SrAl4 [No. 139] (+1.5% biaxial strain in the (110) plane) was studied in r2SCAN+D4, where its density of states N(E) averaged over approximately EF ± 0.2 eV equals 0.247 states/eV per atom. AuAlPBr [No. 160] was studied in r²SCAN, where its density of states N(E) averaged over approximately EF ± 0.2 eV equals 0.231 states/eV per atom and its mean Fermi speed equals 4.303 10⁵ m/s. Within GGA-PBEsol, LiRhPtBi [No. 216] is found to have a density of states N(E) averaged over approximately EF ± 0.2 eV of 0.882 states/eV per atom and a mean Fermi speed of 2.816 10⁵ m/s. Within GGA-PBEsol, HfPdSi2 [No. 26] is found to have a density of states N(E) averaged over approximately EF ± 0.2 eV of 0.357 states/eV per atom. Within r²SCAN, ZrTiSi2 [Pmmm] is found to have a density of states N(E) averaged over approximately EF ± 0.2 eV of 0.460 states/eV per atom and a mean Fermi speed of 4.918 10⁵ m/s. CoTi2 [Fm-3m] was studied in GGA-PBEsol, where its density of states N(E) averaged over approximately EF ± 0.2 eV equals 0.966 states/eV per atom. Na2PbSnO4 [No. 187] (at 10 GPa) was studied in revTPSS, where its density of states N(E) averaged over approximately EF ± 0.2 eV equals 0.133 states/eV per atom. Within AM05, hcp lanthanum (remark: doubtful) is found to have a density of states N(E) averaged over approximately EF ± 0.2 eV of 1.867 states/eV per atom. TaWN2 [No. 123] was studied in GGA-PBEsol, where its density of states N(E) averaged over approximately EF ± 0.2 eV equals 0.485 states/eV per atom. Within LDA, Sn2S2SeTe [No. 156] (+2% biaxial strain in the (0001) plane) is found to have a density of states N(E) averaged over approximately EF ± 0.2 eV of 0.258 states/eV per atom, an energy difference ΔE with respect to the unstrained lattice of 6.229 meV atom⁻¹ and an average in-plane stress (tensile positive) of 1.960 GPa. YReSi [No. 129] was studied in GGA-PBEsol, where its density of states N(E) averaged over approximately EF ± 0.2 eV equals 0.810 states/eV per atom. Within rev-vdW-DF2, TiNbMo2 [No. 44] is found to have a density of states N(E) averaged over approximately EF ± 0.2 eV of 0.818 states/eV per atom and a mean Fermi speed of 4.565 10⁵ m/s. Within PW91, RuIr [No. 123] (+2.25% biaxial strain in the (001) plane, other dimensions held) is found to have a density of states N(E) averaged over approximately EF ± 0.2 eV of 1.035 states/eV per atom, a mean Fermi speed of 6.296 10⁵ m/s, an energy difference ΔE with respect to the unstrained lattice of 31.26 meV atom⁻¹ and an average in-plane stress (tensile positive) of 15.13 GPa. Within SCAN, InB3N2As2 [No. 156] (on the lattice of GaB3N2As2) is found to have a density of states N(E) averaged over approximately EF ± 0.2 eV of 0.152 states/eV per atom. ordered Hf1.5Zr1.5O [No. 5] (-1% biaxial strain in the (001) plane) was studied in GGA-PBE, where its density of states N(E) averaged over approximately EF ± 0.2 eV equals 0.666 states/eV per atom, its energy difference ΔE with respect to the unstrained lattice equals 3.002 meV atom⁻¹ and its average in-plane stress (tensile positive) equals -2.684 GPa. rock-salt zirconium nitride was studied in AM05, where its density of states N(E) averaged over approximately EF ± 0.2 eV equals 0.324 states/eV per atom and its mean Fermi speed equals 10.41 10⁵ m/s. Co2ZrSi2 [No. 139] (+2% biaxial strain in the (001) plane) was studied in GGA-PBE, where its density of states N(E) averaged over approximately EF ± 0.2 eV equals 0.640 states/eV per atom, its energy difference ΔE with respect to the unstrained lattice equals 10.32 meV atom⁻¹ and its average in-plane stress (tensile positive) equals 5.869 GPa. NbWS3Te [P3m1] (-1.6% biaxial strain in the (0001) plane) was studied in PBE+D3(BJ), where its density of states N(E) averaged over approximately EF ± 0.2 eV equals 0.474 states/eV per atom, its energy difference ΔE with respect to the unstrained lattice equals 7.961 meV atom⁻¹ and its average in-plane stress (tensile positive) equals -3.970 GPa. Within LDA, Ru2Co4NiPt [No. 10] (+3% biaxial strain in the (010) plane) is found to have a density of states N(E) averaged over approximately EF ± 0.2 eV of 1.594 states/eV per atom, a spin polarisation near the Fermi level of -23.70 % and a largest local magnetic moment (spin contribution) of 1.689 μ_B. Within GGA-PBE, Pb2Cd2SeTe3 [No. 47] (remark: doubtful) is found to have a density of states N(E) averaged over approximately EF ± 0.2 eV of 0.210 states/eV per atom. Within revTPSS, TiWN [P3m1] is found to have a density of states N(E) averaged over approximately EF ± 0.2 eV of 0.411 states/eV per atom and a mean Fermi speed of 5.342 10⁵ m/s. Fe2PdPt3Ni2 [No. 47] was studied in GGA-PBE, where its density of states N(E) averaged over approximately EF ± 0.2 eV equals 0.843 states/eV per atom, its spin polarisation near the Fermi level equals -54.36 % and its largest local magnetic moment (spin contribution) equals 3.169 μ_B. TiNi2In [No. 225] (+0.75% biaxial strain in the (001) plane) was studied in r²SCAN, where its density of states N(E) averaged over approximately EF ± 0.2 eV equals 0.828 states/eV per atom, its mean Fermi speed equals 2.992 10⁵ m/s, its energy difference ΔE with respect to the unstrained lattice equals 0.674 meV atom⁻¹ and its average in-plane stress (tensile positive) equals 1.182 GPa. Within GGA-PBEsol, Ta2W3 [No. 69] is found to have a density of states N(E) averaged over approximately EF ± 0.2 eV of 0.565 states/eV per atom. ZrTi2N3 [No. 139] (+2% biaxial strain in the (001) plane) was studied in r²SCAN, where its density of states N(E) averaged over approximately EF ± 0.2 eV equals 0.400 states/eV per atom, its energy difference ΔE with respect to the unstrained lattice equals 15.72 meV atom⁻¹ and its average in-plane stress (tensile positive) equals 11.42 GPa. Within PBE+rVV10L, Ca2TiGeAs4 [I-4] (remark: doubtful) is found to have a density of states N(E) averaged over approximately EF ± 0.2 eV of 0.099 states/eV per atom. PbSi2C2Sn [No. 44] was studied in GGA-PBEsol, where its density of states N(E) averaged over approximately EF ± 0.2 eV equals 0.193 states/eV per atom. AgAu2Pt [No. 216] was studied in r²SCAN, where its density of states N(E) averaged over approximately EF ± 0.2 eV equals 0.306 states/eV per atom and its mean Fermi speed equals 9.482 10⁵ m/s. Within r²SCAN, C15 CaPd2 (at 1.5 GPa) is found to have a density of states N(E) averaged over approximately EF ± 0.2 eV of 0.504 states/eV per atom. CoAg2Al5 [P-3m1] (+0.8% uniaxial strain along [0001]) was studied in MS2, where its density of states N(E) averaged over approximately EF ± 0.2 eV equals 0.382 states/eV per atom, its spin polarisation near the Fermi level equals -15.92 % and its largest local magnetic moment (spin contribution) equals 1.127 μ_B. Within BLYP, Ni4GeSi [P-6m2] is found to have a density of states N(E) averaged over approximately EF ± 0.2 eV of 0.578 states/eV per atom. ZrTi3Si2Ge2 [Pm] (-1% biaxial strain in the (001) plane) was studied in revPBE, where its density of states N(E) averaged over approximately EF ± 0.2 eV equals 0.388 states/eV per atom.